Simulation summary

Ta₄NbMoC₃ (P3m1, No. 156) / r²SCAN+SOC / volume 13.6 Å³/atom
Na₂La₂SeS₃ (Cm, No. 8) / r²SCAN / mean distance from Se to its 6 nearest neighbours 3.017 Å / mean distance from S to its 6 nearest neighbours 2.963 Å
Ta₄GaGe (I422, No. 97) / r²SCAN / volume 16.7 Å³/atom
vanadium monoxide (VO) (P4/nmm, No. 129) / r²SCAN / lattice constant a 2.840 Å / density 6.285 g/cm³ / mean distance to the nearest neighbour 2.063 Å; vs expt.: VO (Fm-3m): density 5.758 g/cm³
RbNa₂H₃ (Immm, No. 71) / HSE06 / formation energy -0.20 eV/atom
GaAl₂As₃ (P3m1, No. 156), +2% biaxial strain in the (10-10) plane / PBE0-1/3 / computed smallest direct gap 2.959 eV
Ti₂Te (P6₃/mmc, No. 194) / PBEsol+DMFT / largest lasting moment of a d shell in the paramagnet 0.143 μB / largest instantaneous moment of a d shell 1.671 μB / mass enhancement of the quasiparticles 1.232
CaBiO₂Cl (P2₁/m, No. 11) / r²SCAN+D3(BJ) (remark: without LO-TO splitting) / highest zone-center phonon frequency 597 cm-1
Sc₂GeSe₄ (C2/m, No. 12) / PBEsol / volume 23.6 Å³/atom
Ir₆Zn₃ZrAl₂ (Immm, No. 71), +0.75% biaxial strain in the (100) plane / HISS / computed band gap 0.00 eV
TiAu₂Al (Fm3̄m, No. 225) / PET-OMAD-S (machine-learned potential) / bulk modulus 143 GPa
Be₃ZnAt₈ (C2, No. 5) / rVV10 / highest zone-centre vibration of the computed cell 410.3 cm⁻¹ / energy of mixing from BeAt2 and ZnAt2 in the Ibam structure 5.165 meV/atom
half-Heusler TiIrAs (F-43m), at 2 GPa / PBEsol / computed band gap 0.90 eV
YGe3 (Cmcm), +1% uniaxial strain along [010] / HSE06 / computed band gap 0.00 eV
Ir₅Ni (P4/mmm, No. 123) / vdW-DF / density of states within about 0.2 eV of the Fermi level 1.196 states/eV per atom
MoTiAl₂ (P4/mmm, No. 123) / PBEsol+DMFT / largest lasting moment of a d shell in the paramagnet 0.148 μB / largest instantaneous moment of a d shell 1.719 μB / mass enhancement of the quasiparticles 1.137